First-principles data

r2SCAN ΔSCF on r2SCAN+rVV10 geometries run on bare, unpassivated (0001) surface of the α polymorph of Al2O3, surface Al atom (bonded to 5 O; 1.5 Å below the adsorbate-free surface's top heavy atom; one of 2 alike) beside reacted SiHCl3 (split into Cl2HSi (on Al and O) and Cl (on Al)), surface concentration Γ = 0.73 nm⁻² (remark: its lab check passed, but had no case like this; other products may be lower) finished: E_B(Al 2p3/2) − E_B(substrate Al 2p3/2) = 0.19 eV, initial-state part of BE(Al 2p3/2) − BE(substrate Al 2p3/2) = 0.06 eV, core-hole screening contribution to the Al 2p3/2 BE shift relative to the substrate signal = 0.13 eV